Computed values

formula & symmetry & system & functional & calculated energy gap [eV] \\
\hline
Pb6SSe4Te & P3m1, trigonal & ε_biax = +2.4% in the (0001) plane & LAK & 0.8 \\